First-principles data

| Compound | Space group | System | Theory | Remark | Result |
|---|---|---|---|---|---|
| 2H-AlN | - | Cl-for-N substitution, charge -1, spin 1/2, about Cs symmetry | DFT-HSE06 | - | total spin population on the Al atoms 0.67 electrons; total spin population on the Cl atoms 0.07 electrons; total spin population on the N atoms 0.26 electrons |
| solid HfO2 | P21/c | etch reaction HfO2(s) + 4 iPrOH(g) → Hf(OiPr)4(g) + 2 H2O(g) | ωB97M-V//r2SCAN+rVV10 | only r2SCAN+rVV10 has a lab check's verdict | energy change of the overall reaction per etched atom 1.87 eV |